When Au2Cu2Al3InTe8 [C2, no. 5] is calculated with GGA-PBEsol, the volume is 29 Å³/atom.

We ran r²SCAN on Hf3TaSb4 [R3, no. 146] and found that its volume is 21 Å³/atom.

When Pd2Cu7 [P-31m, no. 162] is calculated with MACE-MPA-0 (machine-learned potential), the volume is 13 Å³/atom.

When VCuAl [P4/nmm, no. 129] is calculated with PET-OMAD-S (machine-learned potential), the volume is 13 Å³/atom.

We ran HSE06+D3(BJ) on Pt2NiPdS8 [P-1] and found that its volume is 16 Å³/atom.

We ran PET-MAD-S 1.6 (machine-learned potential) on Lu2SeS [P4/mmm] and found that its volume is 21 Å³/atom.

We ran r²SCAN on Zr2TiSi2 [P4/mbm, no. 127] and found that its volume is 18 Å³/atom.

When MgZnHfO4 [Cm, no. 8] is calculated with r²SCAN, the volume is 13 Å³/atom.

When Au2SnTiTe4 [Fmm2, no. 42] is calculated with GGA-PBEsol, the volume is 32 Å³/atom.

When PdNi2 [P-3m1] is calculated with MEAM (force field), the volume is 12 Å³/atom.

When V2ZrCrN4 [Pmmm, no. 47] is calculated with HISS, the volume is 10 Å³/atom.

When Pd20AgAu3 [I4/mmm, no. 139] is calculated with PET-OMat-S (machine-learned potential), the volume is 16 Å³/atom.